Simulation summary

amorphous InGaZnO4, Zn atom (bonded to 5 O; to 4 O without the defect; 3.89 Å from the defect) at an O vacancy (charge +2; the missing O was bonded to 2 Ga and 1 Zn; nearest metals Zn at 1.9 Å, Ga at 2.1 Å, Ga at 2.7 Å, In at 3.6 Å and Ga at 3.8 Å) / DFT (r2SCAN) (remark: not checked against measurements; a learned potential made the glass; includes a lasting rearrangement of the glass; without the cell's charged background, about 0.2 eV higher per unit of positive charge; with the core hole its sign may differ) / Zn 1s binding energy shift in the initial-state approximation, relative to the Zn mean in the pristine film -0.33 eV / ΔE_B(Zn 1s, initial state) with respect to the same site in the defect-free cell -0.48 eV
amorphous multicomponent oxide with In, Ga and Zn cations in a mole ratio of 1:1:2, Zn atom (bonded to 5 O; 2.00 Å from the defect) at an O vacancy holding one H (charge -1; as H on metal; the missing O was bonded to 2 In and 2 Zn; nearest metals In at 1.7 Å, Zn at 1.9 Å, Zn at 2.0 Å, Zn at 2.6 Å and Zn at 3.3 Å) / DFT (r2SCAN) (remark: not checked against measurements; a learned potential made the glass; it may ionize in a larger cell; metals trap two of the electrons, and in HSE06 such forms are almost never as stable as charge +1; includes a lasting rearrangement of the glass; without the cell's charged background, about 0.2 eV higher per unit of positive charge; with the core hole its sign may differ) / Zn 1s binding energy shift in the initial-state approximation, relative to the Zn mean in the pristine film 0.17 eV / ΔE_B(Zn 1s, initial state) with respect to the same site in the defect-free cell 0.00 eV
a-GaZnO (Ga:Zn = 1:5), Zn atom (bonded to 4 O; 3.73 Å from the defect) at an O vacancy holding one H (charge -1; as H on metal; the missing O was bonded to 4 Zn; nearest metals Zn at 1.7 Å, Zn at 2.1 Å, Zn at 2.2 Å, Zn at 2.7 Å and Ga at 3.1 Å) / DFT (r2SCAN) (remark: not checked against measurements; a learned potential made the glass; it may ionize in a larger cell; metals trap two of the electrons, and in HSE06 such forms are almost never as stable as charge +1; without the cell's charged background, about 0.2 eV higher per unit of positive charge; with the core hole its sign may differ) / Zn 1s binding energy shift in the initial-state approximation, relative to the Zn mean in the pristine film 0.29 eV / ΔE_B(Zn 1s, initial state) with respect to the same site in the defect-free cell 0.08 eV
amorphous In-Ga-Zn oxide (In:Ga:Zn = 5:1:6), Zn atom (bonded to 4 O; to 5 O without the defect; 2.03 Å from the defect) at an O vacancy (charge +2; the missing O was bonded to 1 In, 1 Ga and 2 Zn; nearest metals Zn at 2.0 Å, Ga at 2.1 Å, In at 2.3 Å, Zn at 2.8 Å and Zn at 3.0 Å) / DFT (r2SCAN) (remark: not checked against measurements; a learned potential made the glass; without the cell's charged background, about 0.2 eV higher per unit of positive charge; with the core hole its sign may differ) / Zn 1s binding energy shift in the initial-state approximation, relative to the Zn mean in the pristine film 0.83 eV / ΔE_B(Zn 1s, initial state) with respect to the same site in the defect-free cell 0.82 eV
amorphous multicomponent oxide with In, Ga and Zn cations in a mole ratio of 2:1:2, Zn atom (bonded to 4 O; 3.79 Å from the defect) at an O vacancy holding one H (charge -1; as H on metal; the missing O was bonded to 1 In, 1 Ga and 1 Zn; nearest metals Ga at 1.9 Å, Zn at 1.9 Å, In at 2.2 Å, In at 3.5 Å and Ga at 3.5 Å) / DFT (r2SCAN) (remark: not checked against measurements; a learned potential made the glass; it may ionize in a larger cell; metals trap two of the electrons, and in HSE06 such forms are almost never as stable as charge +1; without the cell's charged background, about 0.2 eV higher per unit of positive charge; with the core hole its sign may differ) / Zn 1s binding energy shift in the initial-state approximation, relative to the Zn mean in the pristine film 0.13 eV / ΔE_B(Zn 1s, initial state) with respect to the same site in the defect-free cell 0.02 eV
amorphous multicomponent oxide with In, Ga and Zn cations in a mole ratio of 1:4:1, Zn atom (bonded to 4 O; 2.62 Å from the defect) at interstitial H (charge -1; as a hydroxyl; nearest metals Ga at 2.4 Å, Zn at 2.6 Å, In at 2.8 Å, In at 2.9 Å and Ga at 3.2 Å) / DFT (r2SCAN) (remark: not checked against measurements; a learned potential made the glass; metals trap two of the electrons, and in HSE06 such forms are almost never as stable as charge +1; without the cell's charged background, about 0.2 eV higher per unit of positive charge; with the core hole its sign may differ) / Zn 1s binding energy shift in the initial-state approximation, relative to the Zn mean in the pristine film 0.38 eV / ΔE_B(Zn 1s, initial state) with respect to the same site in the defect-free cell -0.08 eV
a-InZnO (In:Zn = 1:3), Zn atom (bonded to 4 O; 2.25 Å from the defect) at interstitial H (charge +1; as a hydroxyl; nearest metals Zn at 2.3 Å, Zn at 2.4 Å, Zn at 2.4 Å, Zn at 2.6 Å and Zn at 2.6 Å) / DFT (r2SCAN) (remark: not checked against measurements; a learned potential made the glass; without the cell's charged background, about 0.2 eV higher per unit of positive charge; with the core hole its sign may differ) / Zn 1s binding energy shift in the initial-state approximation, relative to the Zn mean in the pristine film 0.07 eV / ΔE_B(Zn 1s, initial state) with respect to the same site in the defect-free cell 0.28 eV
amorphous multicomponent oxide with In, Ga and Zn cations in a mole ratio of 1:1:4, Zn atom (bonded to 5 O; 3.63 Å from the defect) at an O vacancy (charge +2; the missing O was bonded to 2 In, 1 Ga and 1 Zn; nearest metals In at 1.9 Å, Zn at 2.0 Å, Ga at 2.4 Å, In at 2.6 Å and Zn at 3.2 Å) / DFT (r2SCAN) (remark: not checked against measurements; a learned potential made the glass; without the cell's charged background, about 0.2 eV higher per unit of positive charge; with the core hole its sign may differ) / Zn 1s binding energy shift in the initial-state approximation, relative to the Zn mean in the pristine film -0.35 eV / ΔE_B(Zn 1s, initial state) with respect to the same site in the defect-free cell -0.34 eV
amorphous multicomponent oxide with In, Ga and Zn cations in a mole ratio of 3:1:2, Zn atom (bonded to 4 O; 3.82 Å from the defect) at an O vacancy holding one H (charge -1; as H on metal; the missing O was bonded to 2 In, 1 Ga and 1 Zn; nearest metals Zn at 1.9 Å, Ga at 2.0 Å, In at 2.1 Å, In at 2.4 Å and Ga at 3.4 Å) / DFT (r2SCAN) (remark: not checked against measurements; a learned potential made the glass; it may ionize in a larger cell; metals trap two of the electrons, and in HSE06 such forms are almost never as stable as charge +1; without the cell's charged background, about 0.2 eV higher per unit of positive charge; with the core hole its sign may differ) / Zn 1s binding energy shift in the initial-state approximation, relative to the Zn mean in the pristine film -0.11 eV / ΔE_B(Zn 1s, initial state) with respect to the same site in the defect-free cell 0.33 eV
a-GaZnO (Ga:Zn = 1:1), Zn atom (bonded to 4 O; 3.84 Å from the defect) at an O vacancy holding one H (charge -1; as H on metal; the missing O was bonded to 2 Ga and 2 Zn; nearest metals Ga at 1.5 Å, Ga at 1.6 Å, Zn at 1.9 Å, Zn at 2.4 Å and Zn at 2.9 Å) / DFT (r2SCAN) (remark: not checked against measurements; a learned potential made the glass; metals trap two of the electrons, and in HSE06 such forms are almost never as stable as charge +1; without the cell's charged background, about 0.2 eV higher per unit of positive charge; with the core hole its sign may differ) / Zn 1s binding energy shift in the initial-state approximation, relative to the Zn mean in the pristine film -0.03 eV / ΔE_B(Zn 1s, initial state) with respect to the same site in the defect-free cell -0.09 eV
amorphous multicomponent oxide with In, Ga and Zn cations in a mole ratio of 1:2:1, Zn atom (bonded to 4 O; to 5 O without the defect; 3.05 Å from the defect) at interstitial H (charge -1; as a hydroxyl; nearest metals Ga at 2.4 Å, In at 2.5 Å, Ga at 2.8 Å, Ga at 2.9 Å and In at 3.0 Å) / DFT (r2SCAN) (remark: not checked against measurements; a learned potential made the glass; it may ionize in a larger cell; metals trap two of the electrons, and in HSE06 such forms are almost never as stable as charge +1; includes a lasting rearrangement of the glass; without the cell's charged background, about 0.2 eV higher per unit of positive charge; with the core hole its sign may differ) / Zn 1s binding energy shift in the initial-state approximation, relative to the Zn mean in the pristine film 0.41 eV / ΔE_B(Zn 1s, initial state) with respect to the same site in the defect-free cell 0.29 eV
amorphous multicomponent oxide with In, Ga and Zn cations in a mole ratio of 1:3:6, Zn atom (bonded to 4 O; 2.54 Å from the defect) at an O vacancy (charge +2; the missing O was bonded to 1 Ga and 3 Zn; nearest metals Zn at 2.1 Å, Ga at 2.3 Å, Zn at 2.5 Å, Zn at 2.6 Å and Zn at 3.1 Å) / DFT (r2SCAN) (remark: not checked against measurements; a learned potential made the glass; includes a lasting rearrangement of the glass; without the cell's charged background, about 0.2 eV higher per unit of positive charge; with the core hole its sign may differ) / Zn 1s binding energy shift in the initial-state approximation, relative to the Zn mean in the pristine film 0.21 eV / ΔE_B(Zn 1s, initial state) with respect to the same site in the defect-free cell 0.04 eV
amorphous multicomponent oxide with In, Ga and Zn cations in a mole ratio of 2:1:1, Zn atom (bonded to 4 O; 2.56 Å from the defect) at interstitial H (charge -1; as a hydroxyl; nearest metals Ga at 2.3 Å, Ga at 2.4 Å, Zn at 2.6 Å, Zn at 2.6 Å and Zn at 2.6 Å) / DFT (r2SCAN) (remark: not checked against measurements; a learned potential made the glass; it may ionize in a larger cell; metals trap two of the electrons, and in HSE06 such forms are almost never as stable as charge +1; without the cell's charged background, about 0.2 eV higher per unit of positive charge; with the core hole its sign may differ) / Zn 1s binding energy shift in the initial-state approximation, relative to the Zn mean in the pristine film 0.69 eV / ΔE_B(Zn 1s, initial state) with respect to the same site in the defect-free cell 0.53 eV
amorphous In-Ga-Zn oxide (In:Ga:Zn = 10:1:1), Zn atom (bonded to 4 O; 3.35 Å from the defect) at an O vacancy (charge 0; the missing O was bonded to 3 In; nearest metals In at 2.0 Å, In at 2.1 Å, In at 2.3 Å, In at 2.9 Å and Zn at 3.2 Å) / DFT (r2SCAN) (remark: not checked against measurements; a learned potential made the glass; it may ionize in a larger cell; with the core hole its sign may differ) / Zn 1s binding energy shift in the initial-state approximation, relative to the Zn mean in the pristine film 0.27 eV / ΔE_B(Zn 1s, initial state) with respect to the same site in the defect-free cell 0.01 eV
amorphous multicomponent oxide with In, Ga and Zn cations in a mole ratio of 4:2:3, Zn atom (bonded to 4 O; 3.23 Å from the defect) at an O vacancy holding one H (charge +1; as H on metal; the missing O was bonded to 2 In and 2 Ga; nearest metals Ga at 1.8 Å, Ga at 2.1 Å, In at 2.5 Å, In at 2.5 Å and Zn at 3.2 Å) / DFT (r2SCAN) (remark: not checked against measurements; a learned potential made the glass; without the cell's charged background, about 0.2 eV higher per unit of positive charge; with the core hole its sign may differ) / Zn 1s binding energy shift in the initial-state approximation, relative to the Zn mean in the pristine film 0.31 eV / ΔE_B(Zn 1s, initial state) with respect to the same site in the defect-free cell 0.36 eV
a-InZnO (In:Zn = 1:5), Zn atom (bonded to 4 O; 3.33 Å from the defect) at an O vacancy (charge 0; the missing O was bonded to 1 In and 3 Zn; nearest metals Zn at 1.7 Å, Zn at 1.8 Å, Zn at 2.1 Å, In at 2.2 Å and Zn at 2.9 Å) / DFT (r2SCAN) (remark: not checked against measurements; a learned potential made the glass; it may ionize in a larger cell; with the core hole its sign may differ) / Zn 1s binding energy shift in the initial-state approximation, relative to the Zn mean in the pristine film 0.49 eV / ΔE_B(Zn 1s, initial state) with respect to the same site in the defect-free cell 0.09 eV